First-principles data

Cu12Zn6Ge5TeSe24 [C2], temperature: 300 | Boltzmann equation in PET-MAD, on a structure that the potential relaxed and DFT didn't | share of the heat-carrying phonons' scattering that is by four-phonon collisions at 300 K by the Boltzmann equation in a learned potential 12.8 % | free path beyond which half of the heat is carried at 300 K by the Boltzmann equation in a learned potential 62.0 nm | lattice thermal conductivity along a at 300 K by the Boltzmann equation in a learned potential 2.01 W/(m K) | lattice thermal conductivity along b at 300 K by the Boltzmann equation in a learned potential 1.59 W/(m K) | lattice thermal conductivity along c at 300 K by the Boltzmann equation in a learned potential 1.93 W/(m K)